Simulation summary

| Crystal | Case | Method | Remark | Result |
|---|---|---|---|---|
| alpha-quartz silica | interstitial F complexed with As incorporated on the Si sublattice, charge -1, spin 1/2, about C1 symmetry, nucleus: O with 1 Si at 1.60 Å and 1 As at 1.84 Å, 1.84 Å from the atom with the most spin | HSE06 | this charge is never the stable one | ¹⁷O hyperfine coupling (Axx + Ayy + Azz)/3 -110 MHz; ¹⁷O dipolar hyperfine coupling T (A∥ = a_iso + 2T) -21.8 MHz; CQ(¹⁷O) -5.77 MHz; EFG asymmetry (Vxx − Vyy)/Vzz 0.50; Voronoi spin population of the atom 0.131 electrons; atomic s spin population ρs (PAW sphere) 0.013 electrons |
| baddeleyite-type hafnium oxide | Na incorporated on the Hf sublattice, charge -2, spin 1/2, about C1 symmetry, nucleus: O with 1 O at 2.15 Å and 4 Hf at 2.19 to 2.31 Å, 2.15 Å from the atom with the most spin | r2SCAN on HSE06 geometries | this charge is never the stable one; in a test radical the isotropic part was over 25% off the all-electron value | ¹⁷O hyperfine coupling (Axx + Ayy + Azz)/3 -77.4 MHz; ¹⁷O dipolar hyperfine coupling T (A∥ = a_iso + 2T) -46.1 MHz |